Calculated properties

When Ba2InO3F (No. 129) (-1% biaxial strain in the (001) plane) is calculated with DFT (PBEsol), the energy relative to the unstrained cell is 1.696 meV/atom and the mean in-plane stress, positive in tension is -1.619 GPa.
When 2H delafossite silver aluminium oxide (+2.25% shear strain between [11-20] and [0001]) is calculated with OFR2, the energy relative to the unstrained cell is 0.325 meV/atom and the shear stress is 0.398 GPa.
When potassium metaniobate (No. 99) (-4.5% uniaxial strain along [001]) is calculated with PET-MAD-S 1.6 (machine-learned potential), the energy relative to the unstrained cell is 11.41 meV/atom and the uniaxial stress, positive in tension is -3.674 GPa.
When indium(II) sulfide (No. 166) (-1% biaxial strain in the (0001) plane) is calculated with DFT-LDA, the energy relative to the unstrained cell is 1.483 meV/atom and the mean in-plane stress, positive in tension is -0.965 GPa.
We ran DFT (PBEsol) on ordered GaP0.6Sb0.4 (No. 160) (+1.6% uniaxial strain along [11-20], other dimensions held) and found that its energy relative to the unstrained cell is 2.196 meV/atom and its uniaxial stress, positive in tension is 1.855 GPa.
We ran HSE06 hybrid DFT on Al5P3BiSb (No. 160) (+1.8% shear strain between [1-100] and [0001]) and found that its energy relative to the unstrained cell is 0.806 meV/atom and its shear stress is 0.589 GPa.
We ran r2SCAN meta-GGA on RbMgTlF4 (I4mm) (+2.4% biaxial strain in the (001) plane, other dimensions held) and found that its energy relative to the unstrained cell is 6.654 meV/atom and its mean in-plane stress, positive in tension is 2.542 GPa.
We ran TPSS on LiScPtSn (No. 216) (+2% biaxial strain in the (001) plane) and found that its energy relative to the unstrained cell is 5.549 meV/atom and its mean in-plane stress, positive in tension is 2.742 GPa.
We ran r2SCAN+D3(BJ) on HfSSe (No. 156) (-2% biaxial strain in the (0001) plane) and found that its energy relative to the unstrained cell is 10.04 meV/atom and its mean in-plane stress, positive in tension is -3.503 GPa.
We ran PET-OMat-S+D3(BJ) (machine-learned potential) on ordered Si0.5Ge0.5Cl2 (No. 31) (+3% biaxial strain in the (100) plane) and found that its energy relative to the unstrained cell is 2.358 meV/atom and its mean in-plane stress, positive in tension is 0.396 GPa.
We ran r2SCAN meta-GGA on K2CaCl4 (No. 12) (+2% biaxial strain in the (010) plane) and found that its energy relative to the unstrained cell is 2.721 meV/atom and its mean in-plane stress, positive in tension is 0.732 GPa.
When Y3AsTe2 (No. 164) (+1.5% biaxial strain in the (0001) plane) is calculated with PET-OMat-S (machine-learned potential), the energy relative to the unstrained cell is 2.403 meV/atom and the mean in-plane stress, positive in tension is 0.964 GPa.
When half-Heusler ZrCoAs (+1.2% biaxial strain in the (001) plane) is calculated with r2SCAN meta-GGA, the energy relative to the unstrained cell is 4.585 meV/atom and the mean in-plane stress, positive in tension is 3.805 GPa.
We ran SevenNet-0 (machine-learned potential) on wolframite-type scandium orthotantalate (+1.5% biaxial strain in the (010) plane) and found that its energy relative to the unstrained cell is 4.819 meV/atom and its mean in-plane stress, positive in tension is 4.280 GPa.
We ran SCAN+rVV10 on Fr2CuAgTiS4 (No. 21) (+2% uniaxial strain along [010]) and found that its energy relative to the unstrained cell is 1.214 meV/atom and its uniaxial stress, positive in tension is 0.825 GPa.
We ran DFT-LDA on ordered AlP0.25As0.75 (No. 25) (-4.5% uniaxial strain along [001], other dimensions held) and found that its energy relative to the unstrained cell is 16.57 meV/atom and its uniaxial stress, positive in tension is -5.412 GPa.
When hexagonal boron nitride (+1.2% uniaxial strain along [1-100]) is calculated with GFN1-xTB (tight binding), the energy relative to the unstrained cell is 3.151 meV/atom and the uniaxial stress, positive in tension is 8.994 GPa.
When half-Heusler HfPtGe (F-43m) (+1.6% biaxial strain in the (111) plane) is calculated with PET-OMAD-S (machine-learned potential), the energy relative to the unstrained cell is 8.148 meV/atom and the mean in-plane stress, positive in tension is 4.216 GPa.
When ordered Ga2.5Al0.5NP2 (No. 156) (-0.8% biaxial strain in the (11-20) plane) is calculated with DFT (PBEsol), the energy relative to the unstrained cell is 1.308 meV/atom and the mean in-plane stress, positive in tension is -1.625 GPa.
We ran DFT-LDA on MgPbSn4Se6 (No. 10) (+1.2% shear strain between [001] and [010]) and found that its energy relative to the unstrained cell is 0.533 meV/atom and its shear stress is 0.567 GPa.
We ran WC on GaBP2 (P-4m2) (+2.4% biaxial strain in the (110) plane, other dimensions held) and found that its energy relative to the unstrained cell is 15.07 meV/atom and its mean in-plane stress, positive in tension is 6.148 GPa.
We ran r2SCAN meta-GGA on Mg2ZnO3 (No. 139) (+1.2% uniaxial strain along [110]) and found that its energy relative to the unstrained cell is 0.876 meV/atom and its uniaxial stress, positive in tension is 2.549 GPa.
We ran PET-MAD-S 1.6 (machine-learned potential) on MgCdTe2 (P-4m2) (-1.5% biaxial strain in the (001) plane) and found that its energy relative to the unstrained cell is 1.664 meV/atom and its mean in-plane stress, positive in tension is -0.530 GPa.
When zinc metagermanate (No. 38) (+1.6% uniaxial strain along [010]) is calculated with PET-OMat-S+D3(BJ) (machine-learned potential), the energy relative to the unstrained cell is 2.214 meV/atom and the uniaxial stress, positive in tension is 3.050 GPa.
We ran AM05 on wurtzite ZnTe (P63mc) (+2.4% shear strain between [11-20] and [0001]) and found that its energy relative to the unstrained cell is 0.873 meV/atom and its shear stress is 0.410 GPa.
We ran PET-MAD-S 1.6 (machine-learned potential) on La2Rh2Ag (No. 10) (+2.4% biaxial strain in the (001) plane, other dimensions held) and found that its energy relative to the unstrained cell is 13.25 meV/atom and its mean in-plane stress, positive in tension is 3.596 GPa.
We ran DFT (PBEsol) on Mg6SeTe5 (No. 146) (+3% biaxial strain in the (10-10) plane) and found that its energy relative to the unstrained cell is 9.853 meV/atom and its mean in-plane stress, positive in tension is 1.682 GPa.
We ran rigid-ion Morse (force field) on 2H-copper(I) aluminate (-1.2% biaxial strain in the (11-20) plane) and found that its energy relative to the unstrained cell is 5.023 meV/atom and its mean in-plane stress, positive in tension is -7.028 GPa.
When AgSn2 (Fm-3m) (+0.8% biaxial strain in the (111) plane) is calculated with r2SCAN meta-GGA, the energy relative to the unstrained cell is 0.069 meV/atom and the mean in-plane stress, positive in tension is -0.079 GPa.
We ran r2SCAN meta-GGA on Mg6ZnO7 (I4/mmm) (+2.4% biaxial strain in the (110) plane) and found that its energy relative to the unstrained cell is 10.05 meV/atom and its mean in-plane stress, positive in tension is 7.046 GPa.
We ran SevenNet-l3i5 (machine-learned potential) on Cs2GeF2Cl4 (No. 139) (+3% biaxial strain in the (001) plane, other dimensions held) and found that its energy relative to the unstrained cell is 2.396 meV/atom and its mean in-plane stress, positive in tension is 0.394 GPa.
We ran PET-OMAD-S (machine-learned potential) on Pt3Pd (No. 139) (+3% biaxial strain in the (001) plane, other dimensions held) and found that its energy relative to the unstrained cell is 38.77 meV/atom and its mean in-plane stress, positive in tension is 13.23 GPa.